[DFT-PBEsol] monoclinic ordered Sc0.75Al0.25N(010) [C2/m, #12], slab thickness = 7.7 Å: valence band maximum below the vacuum level = 3.5 eV
[rSCAN] 4H-tin disulfide, free-standing 2D crystal, layer count 4: valence band maximum below the vacuum level = 7.1 eV [experimental value: SnS2 (P-3m1): ionisation energy 6.54 eV]
[r2SCAN+rVV10] orthorhombic tin monoxide [Pmn21, #31], free-standing 2D crystal, layer count 3: valence band maximum below the vacuum level = 5.3 eV [experimental value: SnO (P4/nmm): ionisation energy 4.65 eV (film, p-type, measured in air, photoelectron spectroscopy in air)]
[PBE+D3] orthorhombic Si2CN4(100) [Aea2, #41], slab thickness = 5.5 Å: valence band maximum below the vacuum level = 6.6 eV
[HSE06@PBE] zirconium dioxide, thin (100)-oriented layer, thickness ≈ 7 Å, S substituted for the outermost O: valence band maximum below the vacuum level = 7.2 eV
[DFT-PBE] tetragonal HgTeWO6(100) [P-421m, #113], slab thickness = 8.0 Å: valence band maximum below the vacuum level = 7.4 eV
[PBE+D3(BJ)] hexagonal hafnium disulfide [P63mc, #186], free-standing 2D crystal, layer count 2: valence band maximum below the vacuum level = 6.3 eV
[HSEsol] A-type yttria(0001) [P-3m1, #164], slab thickness = 11.6 Å: valence band maximum below the vacuum level = 7.4 eV